Computed values

At the LDA level, Au2Cu3 in #166 shows an enthalpy of formation of 0.1 eV/atom.

According to r2SCAN, TaVSn2 in I4mm (at 3 GPa) has a lowest zone-center optical phonon frequency (negative if imaginary) of 69.24 cm⁻¹.

At the PET-MAD-S 1.6 (machine-learned potential) level, AgLa2Zn3Al4 in P-4m2 shows an elastic tensor component C44 of 53.47 GPa, a Poisson's ratio (Hill) of 0.288, a polycrystalline P-wave velocity of 4.691 km s⁻¹, a polycrystalline transverse sound velocity of 2.561 km s⁻¹ and a θD^el of 313.6 K.

According to r2SCAN, HfTa2Ru3 in P4/mmm has a mean density of states in a window of roughly ±0.2 eV centred on EF of 1.035 states/eV per atom, a directionally averaged bare plasma frequency of 4.744 eV, an unscreened plasma energy in the basal plane of 5.255 eV, a free-carrier plasma energy in the c direction of 3.506 eV, a directionally averaged resistivity–mean free path product of 9.140 10⁻¹⁶ Ω m² and a bulk resistivity × MFP, basal plane of 7.408 10⁻¹⁶ Ω m².

According to LC-ωPBE, AgHg2BSe4 in I-4 (+0.8% biaxial strain in the (001) plane) has a theoretical Eg^dir of 4.998 eV.

At the LDA level, TiRuRhMg in #216 shows an enthalpy of formation of -0.5 eV/atom.

At the PET-OMAD-S (machine-learned potential) level, lonsdaleite (carbon) shows an elastic tensor component C44 of 433.9 GPa, a frequency of the highest optical mode at Γ in the computed cell of 1281 cm⁻¹, a Poisson's ratio (Hill) of 0.086, a polycrystalline P-wave velocity of 17.51 km s⁻¹, a polycrystalline transverse sound velocity of 11.79 km s⁻¹ and a θD^el of 2153 K. Measurements on C (diamond) find a Debye temperature of 2230 K (low temperature limit). Measurements on C (diamond, Fd-3m) find a Poisson's ratio of 0.07 (indenter), a longitudinal speed of sound of 18.2 km/s (298 K) and a transverse speed of sound of 12300 m/s, or 12.3 km/s.

According to r2SCAN+D4, Sr2Au4ZnAgAl4 in #12 (under 2 GPa) has a theoretical bandgap of 0.0 eV.

At the PBEsol level, ordered Mg0.8Zn0.2S0.2Se0.8 in #160 shows a theoretical Eg^dir of 1.901 eV.

According to PBEsol, Cd2HgSTe2 in #156 has an atomic volume of 31 Å3/atom.

At the r2SCAN+SOC level, VNbN2 in Pmm2 shows an atomic volume of 10 Å3/atom.

At the PBEsol level, HfTi2CuAu2Al3 in #38 (remark: doubtful) shows an intrinsic resistivity at 300 K of 137 μΩ cm.

According to PBEsol, GaAuBi2 in #160 has a mean density of states in a window of roughly ±0.2 eV centred on EF of 0.538 states/eV per atom and an average vF of 5.965 10⁵ m/s.

At the PBEsol level, In2AlAs2N in #44 shows an atomic volume of 21 Å3/atom.

At the PBEsol level, ordered Cd0.5Zn0.5Se0.25Te0.75 in #8 shows a polycrystalline transverse sound velocity of 1.797 km s⁻¹ and a θD^el of 194.4 K.

At the OFR2 level, Ca2GeSe3 in #164 (at the lattice parameters of Ca2SnSe3) shows a theoretical bandgap of 1.7 eV.

According to PBEsol, Ba6Sr2MgCa3 in #44 has a polycrystalline transverse sound velocity of 1.345 km s⁻¹ and a θD^el of 122.7 K.

At the r2SCAN level, AlGa2B2P5 in #44 shows an atomic volume of 17 Å3/atom.

According to HSE06+D3, solid hydrogen peroxide (HO) in P41212 (+1.6% biaxial strain in the (110) plane) has a (110) out-of-plane strain of -0.856 %.

At the PBEsol level, HfPdCuIn in #44 shows an atomic volume of 17 Å3/atom.

According to MACE-MPA-0 (machine-learned potential), RhPdNi2Ge2 in P4mm has an enthalpy of formation of -0.4 eV/atom.

At the HSE06 level, stannite-type Cu2HgGeS4 shows an enthalpy of formation of -0.4 eV/atom.

At the PBEsol0 level, ZnHfO3 in #148 shows a theoretical bandgap of 6.5 eV.

At the vdW-DF level, CdHg2Zn2S5 in R3m shows an electron effective mass of 0.07 mₑ.

According to MACE-MPA-0 (machine-learned potential), Zr6AlGa2N3 in #12 has a lowest zone-center optical phonon frequency (negative if imaginary) of 84.06 cm⁻¹.

At the r2SCAN level, FrRbCuAgTe2 in C2/m shows an atomic volume of 35 Å3/atom.

According to HSE06, HfVSi2O7 in C2 (at 4.5 GPa) has a net magnetization of 0.3 μB per atom.

According to r2SCAN, Al2InP3 in #156 has a theoretical Eg^dir of 2.438 eV.

At the r2SCAN level, dipotassium selenate in #139 shows an enthalpy of formation of -1.1 eV/atom. In experiments on K2SeO4 (Pnma), the formation enthalpy is -1121.3 kJ/mol (298.15 K, reaction calorimetry).

According to r2SCAN, Al5P2As2Bi in R3m (-0.5% biaxial strain in the (0001) plane) has an a-axis lattice constant of 4.021 angstrom, a lattice parameter c of 49.95 angstrom, a density of 3.957 g/cm³, an average nearest-neighbor distance ⟨dNN⟩ of 2.434 angstrom, a minimum distance from Al to its nearest neighbors of 2.365 angstrom and a maximum distance from Al to its first-shell neighbors of 2.716 angstrom.

According to HSE06, WAl in #63 (remark: without LO-TO splitting) has a top zone-centre optical mode of 420 cm⁻¹.

At the PET-OMAD-S (machine-learned potential) level, ordered Ga0.75Al0.25P0.5Sb0.5 in #160 (uniaxially strained by +2.4% along [11-20]) shows a lowest zone-center optical phonon frequency (negative if imaginary) of 37.81 cm⁻¹.